Computed values

Compound & Space group & Case & Theory & Total magnetic moment per atom [μB per atom] \\
\hline
Li2CrO3 & Cc & (010) surface, 12.7 Å film & DFT (r2SCAN) & 0.33 \\